{"compound": "tetragonal Na5CoSO2", "space_group": "P4/mmm, #123", "system": "neutral Na self-interstitial, 36-atom host supercell", "method": "PBE", "remark": "doubtful: the moment doesn't fit the electron count, so bands are partly filled on this k-mesh", "total magnetization of the cell [Bohr magnetons]": 7.588, "largest local spin magnetic moment μ_spin [Bohr magnetons]": 1.686}
{"compound": "InGaAlP3", "space_group": "P3m1", "system": "(11-20) surface, 6.0 Å film", "method": "PBEsol", "remark": "doubtful: it includes the strain energy of another functional's geometry", "surface energy γ [J/m2]": 0.89}
{"compound": "monoclinic Cs2BiSbO4", "space_group": "C2, #5", "method": "LDA", "remark": "doubtful: it relaxed to a cell whose proportions differ from the given one's by over 8%", "ΔHf [eV/atom]": -1.66}
{"compound": "(11-20)-oriented trigonal InGaPAs surface", "space_group": "P3m1, #156", "system": "t_film = 8.1 Å", "method": "PBEsol", "valence band maximum below the vacuum level [eV]": 5.28}